First-principles data

## OH-terminated α-cristobalite SiO2(101) with 4.9 single Si-OH groups per nm², band of the bend of CH bonded to two C and Hf (mixed with the C-C stretch of CH bonded to two C and Hf; the 3rd highest in wavenumber of 5 such; 2 modes per cell) at the reacting site after the step O-Hf(C5H5)(NMe2)(OH)* + H2O → O-Hf(C5H5)(OH)2* + HNMe2 (earlier: HfCp(NMe2)3 binds at O-H and loses NMe2 as HNMe2, then H2O replaces the grafted group's NMe2 with OH, releasing HNMe2), 1.6 nm² cell
DFT-PBEsol results
remark: not checked against measurements; the product may have lower forms; rough, from few k-points
infrared intensity (per cell, summed over both in-plane directions): 30 km/mol

## gaseous GeH3(tBu), name: (tert-butyl)germane
binary-encounter-Bethe (BEB) theory on G0W0 levels//ωB97X-D3(BJ) results
remark: not checked against measurements
electron energy at the peak of the ionization cross section: 68 eV

## (0001)-oriented wurtzite-phase ZnO, surface-hydroxylated to 5.6 bridging OH groups/nm², adsorbed product of the step O-H* + In(NMe2)3 → O-In(NMe2)2* + HNMe2, coverage 0.92 per nm²
r2SCAN on r2SCAN+rVV10 geometries results
remark: the slab has an unscreened polarization field; the product may have lower forms
shift of the vacuum level by the adsorbate (relative to the adsorbate-free surface): 1.50 eV

## entrance-channel complex of the gas-phase Si(CH3)(OCH3)3 + Al(CH3)3 → Si(CH3)2(OCH3)2 + Al(CH3O)(CH3)2 exchange reaction, singlet
ωB97X-D3(BJ) results
entropy at 298 K and 1 bar relative to the separated reactants: -188.5 J/(mol K)
total Hirshfeld charge on the first reactant's atoms: 0.30 e

## H-covered AlN(000-1), reaction GaCH3(g) → GaCH3* (adsorption of a growth species), H on three top atoms in four, 1.00 nm² cell
RPBE//r2SCAN+rVV10 results
remark: not checked against measurements
adsorption energy (negative if bound): -0.42 eV

## gas-phase dissociative ionization e⁻ + SeCl(OSiMe3) → Se(OSiMe3) + Cl⁺ + 2 e⁻
CCSD(T)//ωB97X-D3(BJ) results
remark: not checked against measurements
thermochemical threshold energy at 0 K: 15.52 eV

## InAl3As4 (P-43m), substitutional molybdenum impurity at the indium site, an ordered alloy
DFT-HSE06 results
zero phonon line (electron capture at charge +1): 1.12 eV
relaxation energy (electron capture at charge +1): 0.20 eV
mean phonon energy (electron capture at charge +1): 29 meV
lower bound on the Huang Rhys factor (electron capture at charge +1): 7.1
classical barrier to nonradiative capture (electron capture at charge +1): 1.02 eV
emission peak if radiative (electron capture at charge +1): 0.91 eV

## O-precovered Ru(0001) (0.25 ML, hcp sites, 2×2), F atom (in F5W; bonded to W; F-W 1.87 Å) of the adsorbed product of the step WF6 → WF5* + F*, coverage 0.99 per nm²
r2SCAN ΔSCF on r2SCAN+rVV10 geometries results
remark: not checked against measurements; the product may have lower forms
core-level F 1s binding-energy shift (relative to F bonded to W in gaseous WF6, after adding the adsorbate-free surface's work function): -4.06 eV
initial-state part of the F 1s shift (relative to F bonded to W in gaseous WF6, after adding the adsorbate-free surface's work function): -1.69 eV
final-state (screening) part of the F 1s shift (relative to F bonded to W in gaseous WF6, after adding the adsorbate-free surface's work function): -2.37 eV

## In-Ga-Zn oxide (amorphous, 2:1:1 metal atomic ratio), O atom (neighbours In at 2.05 Å (which has 5 O), In at 2.09 Å (6 O), In at 2.29 Å (4 O); 2.26 Å from the defect) at an O vacancy with one H 3.4 Å away (charge -1; as H on metal; the missing O was bonded to 3 In and 1 Zn; the metals nearest to the vacant site are Ga at 1.6 Å, In at 1.7 Å, In at 2.4 Å, Zn at 3.0 Å and In at 3.6 Å)
LAK on r2SCAN geometries results
remark: such values missed their lab check; a learned potential made the glass; metals trap two of the electrons, and in HSE06 such forms are almost never as stable as charge +1
quadrupole coupling C_Q of ¹⁷O: 5.12 MHz
field-gradient asymmetry η: 0.62

## single-layer α-In2Se3-structured In2S2Se with atomic planes S/In/S/In/Se from the bottom up, the polar form is the one with its fourfold metal below, in a form with sixfold metals and the middle anion off-centre, on its own relaxed lattice
DFT-r2SCAN results
remark: not checked against measurements
energy relative to the polar form: 32.33 meV per 5-atom cell

## short-circuited W(110)/Pca2_1-HfO2(001)/W(110) heterostructure, 8 cation planes thick, bcc W strained to fit the film, abrupt single-domain model, polarization counted from cubic fluorite, with 1/2 O removed for each outermost cation at its top interface, polarized toward the top interface
PBEsol with a finer k-mesh on r2SCAN+rVV10 geometries results
remark: the same calculation in HSE06 missed its lab check
electron barrier (interface that the polarization points away from): 1.48 eV
electron barrier (interface that the polarization points toward): 1.27 eV
hole barrier (interface that the polarization points away from): 2.89 eV
hole barrier (interface that the polarization points toward): 3.10 eV

## IrAl (Pm-3m), V on Al's site
DFT-r2SCAN results
Bader charge of V: 1.22 e
magnetic moment of V: 1.78 μB
relaxation volume: 2.1 Å³
shortest V-Ir distance: 2.62 Å
shortest V-Al distance: 2.97 Å

## non-crystalline CaMgSi2O6, reaction Ca-O + NH3 → Ca-NH2 + H-O of one molecule with one Ca-O bond, at one 2.31 Å bond picked for a low transition state and for a low product, with the attacked Ca bonded to 6 O, and the leaving O to 1 Si and 2 Ca at angles of 108° and 132° to the bond
r2SCAN+rVV10 results
remark: barely checked against measurements; a learned potential made the glass; other bonds change too; probably about 0.2 eV too low, to judge by coupled cluster on molecules; the search is unsure in glasses with a metal; includes the molecule's move from another atom, where it may react more easily; the attacked bond doesn't fully break
activation barrier (from the molecule's lowest state beside the bond): 1.09 eV

## Cl on O's site in amorphous InGaZnO4 of low density (5.24 g/cm³)
HSE06 (relaxed in HSE06) results
remark: a learned potential made the glass; not checked against measurements
standard deviation over sites of the reaction energy of filling the O vacancy (from ½Cl2, charge +2 when empty and +1 when filled, Fermi level at the conduction band minimum): 0.44 eV

## zinc-blende ZnS, substitutional indium impurity at the zinc site, in the growth that favours it most, with chemical potentials relative to the elements of 0 eV for In and -0.56 eV for Zn
r2SCAN with HSE06 band edges results
remark: not checked against measurements
formation energy with Fermi level at valence band top (charge +1): -1.49 eV
formation energy with Fermi level at valence band top (charge -1): 4.84 eV
formation energy with Fermi level in mid gap: 0.20 eV

## a shorted capacitor of wurtzite Zn0.67Mg0.33O (0001) between N-ended ZrN(111) electrodes, 8 cation planes thick, ordered alloy with zigzag chains of the rarer cation, rock-salt ZrN strained to fit the film, abrupt single-domain model
PBEsol on r2SCAN+rVV10 geometries results
remark: the same calculation in r2SCAN+rVV10 missed its lab check; an electrode reconstructed; a band edge is near the Fermi level in r2SCAN+rVV10, so carriers may spill into the film; includes any change in the interface's bonding
change in the electron barrier on polarization switching (pointing away from the electrode minus toward it): 0.57 eV

## La on Hf's site in a stack of monoclinic HfO2(010) between Mo(110) electrodes, 8.0 Å from the electrode's outer plane at interface 1, in the monoclinic HfO2, at a site bonded to 7 O, 9.4×10¹³ per cm²
DFT-HSE06 results
remark: one site in one model
charge state at the electrode's Fermi level: -1 e
number of Bader electrons that the electrode gains from the defect: -0.26
length of the La atom's shortest bond, to O: 2.220 Å
Bader charge of the La atom: 2.18 e

## zb-AlN:Be,Zr with Be on 25% and Zr on 25% of cation sites, stress-free, one quasi-random Al24Be12Zr12N48 cell
r2SCAN+rVV10 results
remark: not checked against measurements
lattice constant a: 4.440 Å

## reaction HF + SiF3(CH2CH2SiH3) → SiH3(CH2CH3) + SiF4 in aqueous solution, undissociated molecules at 1 mol/L in pure water, no explicit solvent
ωB97M-V/C-PCM//B3LYP-D4 results
remark: checked against only a few measurements
Gibbs energy of reaction at 25 °C: -109.4 kJ/mol

## (110) RuAl with 4.0 Cl nm⁻² on its terrace, etch step *RuCl + *Cl → RuCl2(g) (the Ru is an adatom, and takes Cl from the terrace), 1.00 nm² cell
RPBE//r2SCAN+rVV10 results
remark: not checked against measurements; its electronic state is in doubt; r2SCAN+rVV10's magnetism here may be an artefact; the open-shell product is less sure
reaction energy (to the separated products): 3.49 eV
desorption energy of the gaseous product (from its lowest adsorbed form found): 3.10 eV

## cadmium-doped GaP (F-43m) with a dopant concentration of 7.7×10²⁰ atoms/cm³ (3.12% of the gallium replaced), periodic array of neutral dopants, at the undoped r2SCAN lattice, no spin-orbit coupling
LAK on r2SCAN geometries results
remark: not checked against measurements
shift of the valence band edge on doping (aligned at the host's cores): 0.136 eV
spectral weight kept by the valence band edge: 90 %
share of the valence band edge on Cd: 3.9 %
shift of the conduction band edge on doping (aligned at the host's cores): 0.062 eV
spectral weight kept by the conduction band edge: 97 %
share of the conduction band edge on Cd: 0.9 %

## In-Ga-Zn oxide (amorphous, 2:3:1 metal atomic ratio), O atom (bonded to 1 In, 1 Ga and 1 Zn; 3.39 Å from the defect) at an O vacancy with one H 3.0 Å away (charge -1; as H on metal; the missing O was bonded to 2 Ga and 1 Zn; the metals nearest to the vacant site are Zn at 1.8 Å, In at 2.0 Å, In at 2.5 Å, Ga at 3.3 Å and Ga at 3.5 Å)
HSE06 on r2SCAN geometries results
remark: such values missed their lab check; a learned potential made the glass; metals trap two of the electrons, and in HSE06 such forms are almost never as stable as charge +1; includes a lasting rearrangement of the glass
quadrupole coupling C_Q of ¹⁷O: 5.15 MHz

## gas-phase ligand exchange via proton transfer InF3 + CH3C(O)OH → In(CH3C(O)O)F2 + HF
transition-state theory with Eckart tunneling on PBE0-D3(BJ)//ωB97X-D3(BJ) results
remark: the same calculation in ωB97M-V missed its lab check on rates; in ωB97M-V at 300 °C it's limited by collisions, so only an upper bound; overstated, as the saddle lies below the reactants
log10 of the rate constant in cm³ molecule⁻¹ s⁻¹ (100 °C, high-pressure limit): -9.5
log10 of the rate constant in cm³ molecule⁻¹ s⁻¹ (200 °C, high-pressure limit): -9.4
log10 of the rate constant in cm³ molecule⁻¹ s⁻¹ (300 °C, high-pressure limit): -9.4
log10 of the rate constant in cm³ molecule⁻¹ s⁻¹ (400 °C, high-pressure limit): -9.4

## intermediate in the aqueous oxidation of the Si-As bond of SiF3-AsH2 (a cluster model of arsenic-doped silicon) by H2O2, 3 further explicit waters, etchant at 1 mol/L, multistep oxidation; at this point: adduct
B3LYP-D4/C-PCM results
Si-As distance (bond to the leaving group): 2.393 Å
Si-O distance (new bond): 1.801 Å
angle between the new bond and the bond to the leaving group: 87 degrees